triclinic Pb₂ZnBeSbPAs₂ in P1, #1 by HSE06 => atomic volume 25.6 A^3/atom
monoclinic HfHgAg₂STe₃ in Cm, #8 by r²SCAN => atomic volume 31.2 A^3/atom
orthorhombic ZnBa₂P₂ in Ibam, #72 by PBEsol => atomic volume 27.5 A^3/atom
orthorhombic GaNi₂Ta₂ in Cmmm, #65 by PBEsol => atomic volume 13.9 A^3/atom
rhombohedral Pb₅SnPt₆ in R32, #155, -1.5% biaxial strain parallel to (0001) by PET-MAD-S 1.6 (machine-learned potential) => atomic volume 21.7 A^3/atom
trigonal HgCd₅Se₄Te₂ in P3m1, #156, under uniaxial strain of +3% in the [112̄0] direction by MACE-MPA-0+D3(BJ) (machine-learned potential) => atomic volume 31.3 A^3/atom
Ti4ZrS5Se5 in P3m1 by rVV10 => atomic volume 21.7 A^3/atom
tetragonal Pt₃Mo in I4/mmm, #139 by PBEsol => atomic volume 14.9 A^3/atom